First-principles data

PET-OMat-S (machine-learned potential) gives BaZn3Al (I4mm) a Voigt–Reuss–Hill shear modulus of 18.69 GPa, an E<sub>VRH</sub> of 48.74 GPa, a c<sub>11</sub> of 84.76 GPa, a c<sub>12</sub> of 10.49 GPa, a c<sub>13</sub> of 31.71 GPa and a c<sub>33</sub> of 56.14 GPa.
PET-OMat-S (machine-learned potential) gives orthorhombic Ga<sub>3</sub>Al<sub>2</sub>AsP<sub>4</sub> (Imm2, No. 44) a Voigt–Reuss–Hill shear modulus of 46.95 GPa, an E<sub>VRH</sub> of 116.4 GPa, a Poisson's ratio (Hill) of 0.240, a Vickers hardness (empirical model) of 7.089 GPa, an aggregate compressional wave velocity V<sub>P</sub> of 6.186 km s⁻¹ and a v<sub>t</sub> (polycrystal) of 3.619 km s⁻¹.
MACE-MPA-0 (machine-learned potential) predicts that trigonal ordered Ba₀.₅Sr₀.₅SeO₄ (#164) has a Voigt–Reuss–Hill shear modulus of 18.60 GPa, an E<sub>VRH</sub> of 49.50 GPa, a c<sub>11</sub> of 77.87 GPa, a c<sub>12</sub> of 40.32 GPa, a c<sub>13</sub> of 32.56 GPa and a c<sub>33</sub> of 73.00 GPa.
PET-MAD-S 1.6 (machine-learned potential) predicts that LiGaS2 (I-42d) has a Voigt–Reuss–Hill shear modulus of 23.54 GPa, an E<sub>VRH</sub> of 60.43 GPa, a c<sub>11</sub> of 66.29 GPa, a c<sub>12</sub> of 30.52 GPa, a c<sub>13</sub> of 39.88 GPa and a c<sub>33</sub> of 66.47 GPa.
SevenNet-0 (machine-learned potential) predicts that orthorhombic Li<sub>2</sub>GeO<sub>3</sub> (P2<sub>1</sub>2<sub>1</sub>2<sub>1</sub>, No. 19) has a Voigt–Reuss–Hill shear modulus of 27.47 GPa, an E<sub>VRH</sub> of 72.21 GPa, a max. Γ phonon freq. (computed cell) of 806.5 cm⁻¹, a Poisson's ratio (Hill) of 0.314, an aggregate compressional wave velocity V<sub>P</sub> of 5.609 km s⁻¹ and a v<sub>t</sub> (polycrystal) of 2.919 km s⁻¹.
DFT-PBEsol predicts that wurtzite BeS (P63mc) has a Voigt–Reuss–Hill shear modulus of 64.96 GPa, an E<sub>VRH</sub> of 159.2 GPa, a c<sub>11</sub> of 190.0 GPa, a c<sub>12</sub> of 57.04 GPa, a c<sub>13</sub> of 39.06 GPa and a c<sub>33</sub> of 220.1 GPa.
PET-OMAD-S (machine-learned potential) predicts that monoclinic NaTlCdS<sub>2</sub> (C2/m, No. 12) has a Voigt–Reuss–Hill shear modulus of 13.00 GPa, an E<sub>VRH</sub> of 33.89 GPa, a Poisson's ratio (Hill) of 0.304, an aggregate compressional wave velocity V<sub>P</sub> of 2.933 km s⁻¹, a v<sub>t</sub> (polycrystal) of 1.557 km s⁻¹ and a θ<sub>D</sub> from elastic constants of 177.1 K.
DFT-PBEsol predicts that trigonal InAlSb<sub>2</sub> (P3m1, No. 156) has a Voigt–Reuss–Hill shear modulus of 24.15 GPa, an E<sub>VRH</sub> of 62.01 GPa, a c<sub>11</sub> of 83.09 GPa, a c<sub>12</sub> of 33.55 GPa and a c<sub>13</sub> of 24.86 GPa.
MACE-MPA-0 (machine-learned potential) gives tetragonal Sc<sub>3</sub>TiAu<sub>4</sub> (P4/mmm, No. 123) a Voigt–Reuss–Hill shear modulus of 35.41 GPa, an E<sub>VRH</sub> of 94.15 GPa, a c<sub>11</sub> of 119.6 GPa, a c<sub>12</sub> of 77.46 GPa, a c<sub>13</sub> of 78.20 GPa and a c<sub>33</sub> of 120.7 GPa.
DFT-PBEsol predicts that CaV2PdO8 (P-3) has a Voigt–Reuss–Hill shear modulus of 21.27 GPa, an E<sub>VRH</sub> of 53.95 GPa, a c<sub>11</sub> of 64.40 GPa, a c<sub>12</sub> of 1.85 GPa and a c<sub>13</sub> of 46.08 GPa.
MACE-MPA-0 (machine-learned potential) gives tetragonal CdZnSn<sub>2</sub>As<sub>4</sub> (I-4, No. 82) a Voigt–Reuss–Hill shear modulus of 18.96 GPa, an E<sub>VRH</sub> of 50.93 GPa, a c<sub>11</sub> of 70.56 GPa, a c<sub>12</sub> of 46.43 GPa, a c<sub>13</sub> of 45.94 GPa and a c<sub>33</sub> of 69.05 GPa.
HSE12 predicts that tetragonal Co<sub>3</sub>SiAl<sub>2</sub> (P4/mmm, No. 123) (remark: doubtful) has a Voigt–Reuss–Hill shear modulus of 111.0 GPa, an E<sub>VRH</sub> of 266.1 GPa, a c<sub>11</sub> of 289.4 GPa, a c<sub>12</sub> of 95.60 GPa, a c<sub>13</sub> of 80.20 GPa and a c<sub>33</sub> of 240.6 GPa.
Stillinger-Weber (force field) gives Cd5Zn3Se4Te4 (R3m) a Voigt–Reuss–Hill shear modulus of 23.05 GPa, an E<sub>VRH</sub> of 60.08 GPa, a c<sub>11</sub> of 83.05 GPa, a c<sub>12</sub> of 35.62 GPa, a c<sub>13</sub> of 32.97 GPa and a c<sub>33</sub> of 88.07 GPa.
DFT (LDA) predicts that trigonal Rh<sub>3</sub>P<sub>3</sub>I<sub>5</sub>Cl (P31m, No. 157) has a Voigt–Reuss–Hill shear modulus of 19.23 GPa, an E<sub>VRH</sub> of 50.49 GPa, a max. Γ phonon freq. (computed cell) of 452.9 cm⁻¹, a mixing enthalpy with respect to P3m1 RhPCl<sub>2</sub> and P3m1 RhPI<sub>2</sub> of 15.01 meV per atom and a Poisson's ratio (Hill) of 0.313.
PET-OMat-S (machine-learned potential) gives triclinic Ag<sub>2</sub>Mg<sub>2</sub>In<sub>2</sub>TeSe<sub>5</sub> (P1, No. 1) a Voigt–Reuss–Hill shear modulus of 13.08 GPa, an E<sub>VRH</sub> of 35.50 GPa, a Poisson's ratio (Hill) of 0.357, an aggregate compressional wave velocity V<sub>P</sub> of 3.508 km s⁻¹, a v<sub>t</sub> (polycrystal) of 1.653 km s⁻¹ and a θ<sub>D</sub> from elastic constants of 179.5 K.
PET-OMat-S (machine-learned potential) predicts that cubic MgZrIrMn (F-43m, No. 216) has a Voigt–Reuss–Hill shear modulus of 35.14 GPa, an E<sub>VRH</sub> of 95.81 GPa, a c<sub>11</sub> of 128.5 GPa, a c<sub>12</sub> of 111.1 GPa, a c<sub>44</sub> of 80.14 GPa and a Poisson's ratio (Hill) of 0.363.